Simulation summary

GGA-PBEsol predicts that YHfIn2 in P4/mmm has a resistivity times mean free path, ρλ (in the basal plane) of 19.47 10⁻¹⁶ Ω m² and a resistivity times mean free path, ρλ (along c) of 9.661 10⁻¹⁶ Ω m². r²SCAN predicts that tetragonal ZrPt₂ intermetallic in I4/mmm has a resistivity times mean free path, ρλ (in the basal plane) of 14.30 10⁻¹⁶ Ω m² and a resistivity times mean free path, ρλ (along c) of 16.33 10⁻¹⁶ Ω m². r²SCAN gives tetragonal Cd₃Pd intermetallic in I4/mmm a resistivity times mean free path, ρλ (in the basal plane) of 9.323 10⁻¹⁶ Ω m² and a resistivity times mean free path, ρλ (along c) of 13.21 10⁻¹⁶ Ω m². GGA-PBEsol predicts that tetragonal lanthanum iridium aluminum boride (LaIr₂Al₂B) in P4/mmm has a resistivity times mean free path, ρλ (in the basal plane) of 15.36 10⁻¹⁶ Ω m², a resistivity times mean free path, ρλ (along c) of 21.72 10⁻¹⁶ Ω m², a Poisson's ratio (Hill average) of 0.281, a longitudinal speed of sound in a polycrystal of 5.108 km/s, a transverse speed of sound in a polycrystal of 2.820 km/s and an elastic Debye temperature of 367.1 K.